Simulation summary

| compound | symmetry | system | functional | remark | surface energy [J/m2] | experiment |
|---|---|---|---|---|---|---|
| W3Ge2Si4 | C2/m | (010) surface plane, 6.9 Å film | PW91 | doubtful: it includes the strain energy of another functional's geometry | 2.01 | - |
| CoRu | P4/mmm | (110) surface plane, 7.2 Å film | PBE | doubtful: it includes the strain energy of another functional's geometry | 2.90 | - |
| NbRu2Ti | Fm-3m | (110) surface plane, 8.7 Å film | SevenNet-0 (machine-learned potential) | - | 1.32 | - |
| Sn3SSeTe | P3m1 | (11-20) surface plane, 4.2 Å film | PBEsol | - | 0.23 | - |
| RuIrGe2 | Pmn21 | (010) surface, 11.8 Å film | PBEsol | - | 2.43 | - |
| ScB2N3 | C2/m | (110) surface plane, 7.6 Å film | PBEsol | doubtful: it includes the strain energy of another functional's geometry | 1.59 | - |
| rhombohedral GeTe | - | (11-20) surface plane, 12.5 Å film | r2SCAN | doubtful: it includes the strain energy of another functional's geometry | 0.22 | - |
| α-quartz SiO2 | P3121 | (0001) surface, 5.5 Å film | PW91 | doubtful: it includes the strain energy of another functional's geometry | 2.16 | SiO2 (quartz, P3121): mean surface energy = 0.78 J/m² (powder) |